Calculated properties

Task: estimate the CCSD(T)//ωB97X-D3(BJ) result for gas-phase CO⁺ formation via e⁻ + ZnCl2(CO) → ZnCl2 + CO⁺ + 2e⁻ (remark: not checked against measurements).
Answer: thermochemical threshold E_th(0 K) 14.18 eV

Q: What does B2GP-PLYP-D3(BJ)//ωB97X-D3(BJ) give for the gas-phase dissociative electron attachment e⁻ + PMe2(SMe) → PMe2⁻ + SMe (remark: not checked against measurements)?
A: The thermochemical threshold E_th(0 K) is 2.28 eV.

Q: What does CCSD(T)//ωB97X-D3(BJ) give for the gas-phase dissociative electron attachment e⁻ + AlCl(SMe) → AlCl + SMe⁻ (remark: not checked against measurements)?
A: The thermochemical threshold E_th(0 K) is -0.05 eV.

Q: What does PBE0-D3(BJ)//ωB97X-D3(BJ) give for the gas-phase dissociative electron attachment e⁻ + Ge(O)Me2 → GeMe2 + O⁻ (remark: not checked against measurements; a structure keeps a stray imaginary mode)?
A: The thermochemical threshold E_th(0 K) is 3.32 eV.

Task: estimate the PBE0-D3(BJ)//ωB97X-D3(BJ) result for the gas-phase ion-pair formation e⁻ + GeH2(NHMe2) → GeH(NHMe2)⁺ + H⁻ + e⁻ (remark: not checked against measurements).
Answer: thermochemical threshold E_th(0 K) 8.44 eV

Task: estimate the r2SCAN-D4//ωB97X-D3(BJ) result for the gas-phase dissociative electron attachment e⁻ + SiH3(OtBu) → SiH3 + OtBu⁻ (remark: not checked against measurements).
Answer: thermochemical threshold E_th(0 K) 2.69 eV

Q: What does PBE0-D3(BJ)//ωB97X-D3(BJ) give for the gas-phase dissociative ionization e⁻ + SiMe2I → SiMe2 + I⁺ + 2 e⁻ (remark: not checked against measurements)?
A: The thermochemical threshold E_th(0 K) is 12.96 eV.

Q: What does B2GP-PLYP-D3(BJ)//ωB97X-D3(BJ) give for the gas-phase dissociative ionization e⁻ + AlCl(OMe) → AlCl⁺ + OCH3 + 2 e⁻ (remark: not checked against measurements)?
A: The thermochemical threshold E_th(0 K) is 12.01 eV.

Task: estimate the ωB97M-V//ωB97X-D3(BJ) result for gas-phase dissociative attachment (e + Si2H5Cl → SiH3 + SiH2Cl⁻) (parent molecule: chlorodisilane) (remark: not checked against measurements).
Answer: thermochemical threshold E_th(0 K) 1.36 eV

Task: estimate the PBE0-D3(BJ)//ωB97X-D3(BJ) result for the GaCl2 + H⁻ channel of DEA to gaseous GaHCl2 (remark: not checked against measurements).
Answer: thermochemical threshold E_th(0 K) 2.55 eV

Q: What does B2GP-PLYP-D3(BJ)//ωB97X-D3(BJ) give for the NbF3 + F⁻ channel of DEA to gaseous NbF4 (remark: not checked against measurements; a ground state's spin is unsure)?
A: The thermochemical threshold E_th(0 K) is 2.35 eV.

Q: What does B2GP-PLYP-D3(BJ)//ωB97X-D3(BJ) give for the reaction SnBrI(g) + e⁻ → SnBr⁻(g) + I(g) (remark: not checked against measurements)?
A: The thermochemical threshold E_th(0 K) is 1.39 eV.